Calculated properties

1. majindeite (Mg₂Mo₃O₈), In_Mg (6-fold site), substituted fraction x = 1/4: HSE06 (remark: doubtful: a label or description may not fit the structure that was computed) computed largest Eg near the Fermi energy 1.377 eV, computed HOMO-LUMO gap 0.000 eV
2. CaMg₆ZnO₈ (calcium magnesium zinc oxide) (P4/mmm, no. 123), V_Mg⁰ (site 3 of 3), 32-atom supercell: DD-RSH-CAM computed largest Eg near the Fermi energy 4.286 eV, largest atomic spin magnetic moment 0.683 Bohr magnetons
3. Ga₂B₅N₆As (Cm, no. 8): optB88-vdW computed largest Eg near the Fermi energy 0.608 eV, computed HOMO-LUMO gap 0.608 eV
4. ZnFePO₅ (P1̄, no. 2), V_O⁰ (site 4 of 5), 32-atom supercell: GAM computed largest Eg near the Fermi energy 0.248 eV, computed HOMO-LUMO gap 0.248 eV